Simulation summary

Within r2SCAN+rVV10, a (1 1 -2) slab of CuLu2LiSe4 in No. 6 is found to have a surface energy per unit area of 0.6 J/m².